Calculated properties

According to r2SCAN, Ce2Co3Ge5 [Ibam, No. 72] has an E_form of -0.5 eV per atom.